First-principles data

DD-r2SCANH with spin-orbit coupling gives monoclinic NbAlO4 [C2/m] a computed band gap of 5.87 eV.